Task: estimate the r2SCAN+U result for monoclinic CaFeGe2O6 (P21/c).
Answer: average atomic basin volume of calcium from Bader analysis 12.0 Å3, average atomic basin volume of iron from Bader analysis 9.4 Å3, average atomic basin volume of germanium from Bader analysis 7.5 Å3 and average atomic basin volume of oxygen from Bader analysis 13.8 Å3

Q: What does r2SCAN+rVV10 give for Ra2ThS6 (P42/nmc)?
A: The average atomic basin volume of radium from Bader analysis is 30.2 Å3, the average atomic basin volume of thorium from Bader analysis is 19.7 Å3 and the average atomic basin volume of sulfur from Bader analysis is 28.7 Å3.

Q: What does DFT (r2SCAN) give for SrGaSbO5 (C2/c)?
A: The average atomic basin volume of strontium from Bader analysis is 16.6 Å3, the average atomic basin volume of gallium from Bader analysis is 8.9 Å3, the average atomic basin volume of antimony from Bader analysis is 8.8 Å3 and the average atomic basin volume of oxygen from Bader analysis is 14.6 Å3.

Q: What does DFT (r2SCAN) give for cubic Sc-Pt-Ga compound Sc4PtGa12 (Im-3m)?
A: The average atomic basin volume of scandium from Bader analysis is 11.8 Å3, the average atomic basin volume of platinum from Bader analysis is 23.3 Å3 and the average atomic basin volume of gallium from Bader analysis is 18.2 Å3.

Q: What does DFT (r2SCAN) give for orthorhombic yttrium molybdenum boride YMoB4 (Pbam)?
A: The average atomic basin volume of yttrium from Bader analysis is 12.9 Å3, the average atomic basin volume of molybdenum from Bader analysis is 13.3 Å3 and the average atomic basin volume of boron from Bader analysis is 9.3 Å3.

Q: What does DFT (r2SCAN) give for hexagonal hafnium zirconium bismuth arsenide HfZrBiAs (P63mc)?
A: The average atomic basin volume of hafnium from Bader analysis is 15.4 Å3, the average atomic basin volume of zirconium from Bader analysis is 15.7 Å3, the average atomic basin volume of bismuth from Bader analysis is 33.7 Å3 and the average atomic basin volume of arsenic from Bader analysis is 26.3 Å3.

Task: estimate the r2SCAN+rVV10 result for orthorhombic SrLaAuSe2S (Cmcm).
Answer: average atomic basin volume of strontium from Bader analysis 19.4 Å3, average atomic basin volume of lanthanum from Bader analysis 20.7 Å3, average atomic basin volume of gold from Bader analysis 23.6 Å3, average atomic basin volume of selenium from Bader analysis 32.2 Å3 and average atomic basin volume of sulfur from Bader analysis 25.7 Å3

Task: estimate the DFT (r2SCAN) result for orthorhombic Ca-Ag-In compound CaAgIn4 (Cmcm).
Answer: average atomic basin volume of calcium from Bader analysis 15.8 Å3, average atomic basin volume of silver from Bader analysis 23.2 Å3 and average atomic basin volume of indium from Bader analysis 27.4 Å3

Q: What does r2SCAN+rVV10 give for monoclinic C5H5Br5 (P21/c)?
A: The average atomic basin volume of carbon from Bader analysis is 7.6 Å3, the average atomic basin volume of hydrogen from Bader analysis is 5.7 Å3 and the average atomic basin volume of bromine from Bader analysis is 34.8 Å3.

Task: estimate the DFT (r2SCAN) result for tetragonal Mn-Pt-Zn compound MnPt12Zn3 (P4/mmm).
Answer: average atomic basin volume of manganese from Bader analysis 9.5 Å3, average atomic basin volume of platinum from Bader analysis 16.5 Å3 and average atomic basin volume of zinc from Bader analysis 9.7 Å3

Task: estimate the DFT (r2SCAN) result for antiperovskite manganese nickel nitride (Pm-3m).
Answer: average atomic basin volume of manganese from Bader analysis 11.1 Å3, average atomic basin volume of nickel from Bader analysis 15.9 Å3 and average atomic basin volume of nitrogen from Bader analysis 9.1 Å3

Task: estimate the r2SCAN+rVV10 result for orthorhombic C5H10ClN3 (P212121).
Answer: average atomic basin volume of carbon from Bader analysis 9.8 Å3, average atomic basin volume of hydrogen from Bader analysis 5.1 Å3, average atomic basin volume of nitrogen from Bader analysis 12.7 Å3 and average atomic basin volume of chlorine from Bader analysis 34.6 Å3

Q: What does r2SCAN+rVV10 give for Na3CuSnSe4 (P21/c)?
A: The average atomic basin volume of sodium from Bader analysis is 10.0 Å3, the average atomic basin volume of copper from Bader analysis is 15.9 Å3, the average atomic basin volume of tin from Bader analysis is 20.7 Å3 and the average atomic basin volume of selenium from Bader analysis is 38.9 Å3.

Task: estimate the r2SCAN+rVV10 result for tetragonal strontium gallium telluride SrGa2Te4 (I422).
Answer: average atomic basin volume of strontium from Bader analysis 21.3 Å3, average atomic basin volume of gallium from Bader analysis 16.5 Å3 and average atomic basin volume of tellurium from Bader analysis 42.7 Å3

Q: What does r2SCAN+rVV10 give for C17H13F4NO (P-1)?
A: The average atomic basin volume of carbon from Bader analysis is 9.2 Å3, the average atomic basin volume of hydrogen from Bader analysis is 6.2 Å3, the average atomic basin volume of oxygen from Bader analysis is 12.6 Å3, the average atomic basin volume of nitrogen from Bader analysis is 14.3 Å3 and the average atomic basin volume of fluorine from Bader analysis is 15.3 Å3.

Task: estimate the DFT (r2SCAN) result for tetragonal strontium ruthenium rhodium silicide Sr2RuRhSi2 (P-4m2).
Answer: average atomic basin volume of strontium from Bader analysis 26.1 Å3, average atomic basin volume of ruthenium from Bader analysis 20.6 Å3, average atomic basin volume of rhodium from Bader analysis 20.4 Å3 and average atomic basin volume of silicon from Bader analysis 27.9 Å3

Task: estimate the r2SCAN+rVV10 result for monoclinic C3H14F2N2O13S2U2 (P21).
Answer: average atomic basin volume of nitrogen from Bader analysis 12.8 Å3, average atomic basin volume of hydrogen from Bader analysis 3.9 Å3, average atomic basin volume of uranium from Bader analysis 14.4 Å3, average atomic basin volume of carbon from Bader analysis 8.0 Å3, average atomic basin volume of oxygen from Bader analysis 16.5 Å3 and average atomic basin volume of sulfur from Bader analysis 3.5 Å3

Task: estimate the DFT (r2SCAN) result for orthorhombic lanthanum platinum germanide La7Pt2Ge2 (Imm2).
Answer: average atomic basin volume of lanthanum from Bader analysis 26.7 Å3, average atomic basin volume of platinum from Bader analysis 35.2 Å3 and average atomic basin volume of germanium from Bader analysis 34.6 Å3

Task: estimate the DFT (r2SCAN) result for tetragonal lanthanum iron aluminum boride LaFe2Al2B (P4/mmm).
Answer: average atomic basin volume of lanthanum from Bader analysis 22.0 Å3, average atomic basin volume of iron from Bader analysis 17.0 Å3, average atomic basin volume of aluminum from Bader analysis 14.1 Å3 and average atomic basin volume of boron from Bader analysis 11.1 Å3

Task: estimate the DFT (r2SCAN) result for orthorhombic Sr-Al compound Sr3Al4 (Cmcm).
Answer: average atomic basin volume of strontium from Bader analysis 22.6 Å3 and average atomic basin volume of aluminum from Bader analysis 34.1 Å3

Q: What does DFT (r2SCAN) give for orthorhombic Zr-Ir-Zn compound ZrIrZn (Cmcm)?
A: The average atomic basin volume of zirconium from Bader analysis is 13.5 Å3, the average atomic basin volume of iridium from Bader analysis is 24.1 Å3 and the average atomic basin volume of zinc from Bader analysis is 13.5 Å3.

Q: What does DFT (r2SCAN) give for tetragonal palladium copper arsenide Pd6CuAs (I4/mmm)?
A: The average atomic basin volume of palladium from Bader analysis is 15.3 Å3, the average atomic basin volume of copper from Bader analysis is 10.3 Å3 and the average atomic basin volume of arsenic from Bader analysis is 13.8 Å3.

Q: What does r2SCAN+rVV10 give for monoclinic BiSbF8 (P21/m)?
A: The average atomic basin volume of bismuth from Bader analysis is 16.0 Å3, the average atomic basin volume of antimony from Bader analysis is 8.2 Å3 and the average atomic basin volume of fluorine from Bader analysis is 14.8 Å3.

Task: estimate the DFT (r2SCAN) result for Ag2OF (Imma).
Answer: average atomic basin volume of silver from Bader analysis 16.2 Å3, average atomic basin volume of oxygen from Bader analysis 11.8 Å3 and average atomic basin volume of fluorine from Bader analysis 11.6 Å3

Task: estimate the DFT (r2SCAN) result for orthorhombic Ta-Co-Ni compound TaCoNi14 (Amm2).
Answer: average atomic basin volume of tantalum from Bader analysis 12.0 Å3, average atomic basin volume of cobalt from Bader analysis 10.8 Å3 and average atomic basin volume of nickel from Bader analysis 10.9 Å3

Task: estimate the r2SCAN+U result for monoclinic lithium nickel cobalt oxide Li4Ni5Co3O16 (Cm).
Answer: average atomic basin volume of lithium from Bader analysis 2.8 Å3, average atomic basin volume of nickel from Bader analysis 7.6 Å3, average atomic basin volume of cobalt from Bader analysis 6.7 Å3 and average atomic basin volume of oxygen from Bader analysis 11.5 Å3

Q: What does DFT (r2SCAN) give for tetragonal Ca-La-Mg compound CaLa5Mg4 (P4/mmm)?
A: The average atomic basin volume of calcium from Bader analysis is 23.4 Å3, the average atomic basin volume of lanthanum from Bader analysis is 36.7 Å3 and the average atomic basin volume of magnesium from Bader analysis is 31.0 Å3.

Q: What does DFT (r2SCAN) give for orthorhombic PaCo2SiC (Cmcm)?
A: The average atomic basin volume of protactinium from Bader analysis is 17.8 Å3, the average atomic basin volume of cobalt from Bader analysis is 11.8 Å3, the average atomic basin volume of silicon from Bader analysis is 13.3 Å3 and the average atomic basin volume of carbon from Bader analysis is 10.9 Å3.

Q: What does DFT (r2SCAN) give for hexagonal Ta4GeC2As (P-6m2)?
A: The average atomic basin volume of tantalum from Bader analysis is 12.7 Å3, the average atomic basin volume of germanium from Bader analysis is 19.5 Å3, the average atomic basin volume of carbon from Bader analysis is 11.7 Å3 and the average atomic basin volume of arsenic from Bader analysis is 19.8 Å3.

Q: What does DFT (r2SCAN) give for tetragonal yttrium niobium germanide YNb2Ge2 (I4/mmm)?
A: The average atomic basin volume of yttrium from Bader analysis is 15.9 Å3, the average atomic basin volume of niobium from Bader analysis is 17.8 Å3 and the average atomic basin volume of germanium from Bader analysis is 23.2 Å3.

Q: What does DFT (r2SCAN) give for rhombohedral NaSr3Be3(BO3)3F4 (R3m)?
A: The average atomic basin volume of sodium from Bader analysis is 8.5 Å3, the average atomic basin volume of strontium from Bader analysis is 16.8 Å3, the average atomic basin volume of beryllium from Bader analysis is 1.3 Å3, the average atomic basin volume of boron from Bader analysis is 1.6 Å3, the average atomic basin volume of oxygen from Bader analysis is 15.7 Å3 and the average atomic basin volume of fluorine from Bader analysis is 14.4 Å3.

Q: What does r2SCAN+U give for monoclinic NiSn3(PO4)4 (Pm)?
A: The average atomic basin volume of nickel from Bader analysis is 10.0 Å3, the average atomic basin volume of tin from Bader analysis is 12.8 Å3, the average atomic basin volume of phosphorus from Bader analysis is 2.8 Å3 and the average atomic basin volume of oxygen from Bader analysis is 15.1 Å3.